1. amorphous form of Ga2O3, O atom (neighbours Ga at 1.89 Å (which has 4 O), Ga at 1.91 Å (4 O), Ga at 2.01 Å (5 O); 1.68 Å from the defect) at an O vacancy (charge +2; the missing O was bonded to 3 Ga; nearest metals Ga at 1.6 Å, Ga at 2.0 Å, Ga at 2.1 Å, Ga at 3.6 Å and Ga at 3.6 Å): r2SCAN with a full core hole (remark: such values missed their lab check; a learned potential made the glass; includes a lasting rearrangement of the glass) O K-edge NEXAFS onset shift referenced to the same atom without the defect 0.43 eV, E_centroid(with defect) − E_centroid(without defect) for the same atom's O K-edge absorption -0.41 eV
2. Si32C16O48H32 supercell representing OSG (SiCOH) with one CH2 bridge per three oxygen bridges, reaction Si-C + HBr → Si-Br + H-C of one molecule with one Si-C bond, one typical bond, r = 1.85 Å, θ(Si–C–X) = 110°/110°/111°, nearest neighbors of attacked Si: 2 O and 2 C, of leaving C: 2 H and 2 Si: r2SCAN+rVV10 (remark: this method missed its lab check on reaction energies; the glass is a bond-switching model) reaction free energy (25 °C, 1 bar of each gas) 0.65 eV, reaction free energy (400 °C, 1 bar of each gas) 1.21 eV, reaction free energy (900 °C, 1 bar of each gas) 1.94 eV
3. the reaction CoO(Cp)* → Co(Cp)* + O* on Co(0001): RPBE//rev-vdW-DF2 activation energy from the adsorbed reactant 0.46 eV
4. a bilayer of PtSSe (S-Pt-Se from the bottom) on PtSe2 with its upper layer shifted 5/6 of the cell's long diagonal from AbC CbA stacking, sites lettered from the bottom, anions in capitals, strained to a common lattice, AbC AcB is at 1/3: r2SCAN+rVV10 (remark: not checked against measurements) energy measured from that of the AbC AcB stacking sequence 71.21 meV per unit cell, interlayer distance between facing atomic planes 3.409 Å, dipole potential step (upper vacuum relative to lower vacuum) 578.0 mV
5. amorphous oxide with a metal composition of In:Ga:Zn = 1:3:6, O atom (bonded to 1 Ga and 3 Zn; 3.70 Å from the defect) at interstitial H (charge +1; as a hydroxyl; nearest metals Zn at 2.4 Å, Zn at 2.4 Å, Zn at 2.5 Å, In at 2.8 Å and Ga at 2.8 Å): r2SCAN (remark: such values missed their lab check; a learned potential made the glass; includes a lasting rearrangement of the glass) ¹⁷O NMR quadrupolar coupling parameter C_Q 2.65 MHz, asymmetry parameter η of the electric field gradient tensor 0.22
6. one HF molecule on free-standing monolayer h-BN with a triangular 16-atom hole (ten B and six N) whose 12 rim atoms are replaced by O, the relaxed defect's two sides differ, and one is called the upper, in its physisorption well on the upper side: r2SCAN+rVV10 height of its centre of mass above the sheet's mid-plane 2.14 Å, radial distance of the mass center from the surface normal through the defect center 4.08 Å, angle between the line from the molecule's F to its H and the normal that points away from the sheet 169 degrees, Bader charge q of the molecule -0.03 e, minimum distance between H of the molecule and O of the sheet 1.97 Å, intramolecular F–H distance 0.943 Å
7. HfZrO4 (Pc), La on Zr's site next to W on Hf's site, polar orthorhombic phase, Hf and Zr in alternate (001) planes, charge -3, spin 1, about C1 symmetry, nucleus: W with 6 O at 2.07 to 2.29 Å and 1 Zr at 2.85 Å, part of the defect and with the most spin: PBEsol on HSE06 geometries (remark: transition-metal guests' couplings missed their lab check; the orbital term is left out, and may be large; the isotropic part lacks core polarization) axial hyperfine parameter b for ¹⁸³W (with A∥ = a + 2b) -3.49 MHz
8. AlSb (space group F-43m) doped with 2.7×10²⁰ cm⁻³ Ge occupying 1.56% of the Sb sublattice, ordered doping with neutral centers, lattice parameters constrained to undoped r2SCAN+rVV10 values, excluding spin-orbit coupling: LAK on r2SCAN geometries (remark: the same calculation in HSE06 missed its lab check) hole Drude effective mass 0.412 m_e, plasma energy Ep without background dielectric screening 0.947 eV
9. amorphous GaZnO_x (Ga/Zn = 1/2), O atom (bonded to 1 Ga and 3 Zn; 3.03 Å from the defect) at interstitial H (charge +1; as a hydroxyl; nearest metals Ga at 2.4 Å, Zn at 2.4 Å, Zn at 2.5 Å, Zn at 2.9 Å and Zn at 3.0 Å): r2SCAN (remark: not checked against measurements; a learned potential made the glass; includes a lasting rearrangement of the glass; without the cell's charged background, about 0.2 eV higher per unit of positive charge; with the core hole its sign may differ) initial-state ΔBE(O 1s) vs. the O mean in the defect-free film 0.39 eV, O 1s binding energy shift in the initial-state approximation, relative to the same atom without the defect 0.04 eV
10. cleavage of H2O* into OH* and H* on the (10-15) face of ruthenium predosed with 1.2 chd per square nanometre, 1.69 nm² cell, chd: 1,3-cyclohexadiene: rev-vdW-DF2 (remark: not checked against measurements) energy of reaction with all species adsorbed separately -0.83 eV
11. Sb at an Cu site in a-Cu50Ta50, averaged over sites: r2SCAN (remark: this method missed its lab check; a learned potential made the glass; only 1 site gave a value; sites were chosen for an easy hop of the host's atom) vacancy-hop activation energy relative to Cu self-diffusion (migration barrier difference minus binding energy) -0.18 eV
12. amorphous InGaO_x (In/Ga = 1/1), O atom (bonded to 1 In and 2 Ga; 3.51 Å from the defect) at an O vacancy with one H 2.6 Å away (charge -1; as H on metal; the missing O was bonded to 2 In and 1 Ga; the metals nearest to the vacant site are Ga at 1.6 Å, In at 1.9 Å, In at 2.0 Å, Ga at 3.6 Å and In at 3.7 Å): r2SCAN (remark: not checked against measurements; a learned potential made the glass; metals trap two of the electrons, and in HSE06 such forms are almost never as stable as charge +1; without the cell's charged background, about 0.2 eV higher per unit of positive charge; with the core hole its sign may differ) initial-state ΔBE(O 1s) vs. the O mean in the defect-free film -0.12 eV, O 1s binding energy shift in the initial-state approximation, relative to the same atom without the defect -0.14 eV
13. aqueous-phase silicon–nitrogen bond hydrolysis assisted by NH3 in silicon nitride modeled as the Si(NH2)2F-N(SiH3)2 cluster, plus 3 explicit H2O, etchant conc. 1 M, proceeding associatively: ωB97M-V/SMD//B3LYP-D4 (remark: this method missed its lab check) electronic energy of INT3 (adduct) relative to the separated reactants -84.7 kJ/mol, electronic energy change from the separated reactants to the fourth transition state (transfer of hydrogen) -30.4 kJ/mol, electronic energy of INT4 (adduct) relative to the separated reactants -36.4 kJ/mol, electronic energy of the fifth transition state relative to the separated reactants (Si-O forms) -29.6 kJ/mol, electronic energy of the fifth intermediate (adduct) relative to the separated reactants -124.0 kJ/mol, electronic energy of the sixth transition state relative to the separated reactants (H transfer) -53.4 kJ/mol
14. gas-phase reaction Ru(acac)2(CO)2 + C6H5OH → Ru(OC6H5)(acac)(CO)2 + Hacac, second reactant: a molecular model of a phenolic hydroxyl; surface modeled: an oxidised carbon mask, or a resist; Hacac: acetylacetone (enol), acac: acetylacetonate: transition-state theory with Eckart tunneling on ωB97M-V//ωB97X-D3(BJ) (remark: not checked against measurements; in ωB97M-V at 300 °C it's limited by the products' separation, so only an upper bound; the new group bends back onto the metal, which a surface may not allow) decadic logarithm of the reaction rate constant in cm³ per molecule per second at 100 °C in the high-pressure limit -24.8, decadic logarithm of the reaction rate constant in cm³ per molecule per second at 200 °C in the high-pressure limit -21.4, decadic logarithm of the reaction rate constant in cm³ per molecule per second at 300 °C in the high-pressure limit -19.2, decadic logarithm of the reaction rate constant in cm³ per molecule per second at 400 °C in the high-pressure limit -17.7
15. surface reaction SiCl3F_ads → SiCl3_ads + F_ads on NiSi(010) terminated by both Ni and Si atoms (axis convention b < a < c): r2SCAN+rVV10//rev-vdW-DF2 (remark: the same calculation in rev-vdW-DF2 missed its lab check; only an estimate, as no saddle converged) activation energy from the adsorbed reactant 0.40 eV, ETS relative to the gas-phase reactant -0.04 eV
16. Si vacancy with added 4 H near the interface of HfO2/SiO2 on Si(001), in the silicon, 3.0 Å away from interface 1 with SiO2, top (001) face: HISS (remark: one site in one model; a nearby site is lower; a lower state of another sort isn't counted; not checked against measurements) total binding energy with respect to 4 isolated H atoms (positive = stable), with the charge state held at 0 13.09 eV, energy to remove 4 H atoms to the free-atom limit, Fermi level at the top of the Si valence band 12.68 eV, binding energy of 4 H atoms with respect to free atoms, positive for bound, Fermi level at the middle of the Si band gap 13.09 eV, energy to remove 4 H atoms to the free-atom limit, Fermi level at the bottom of the Si conduction band 12.42 eV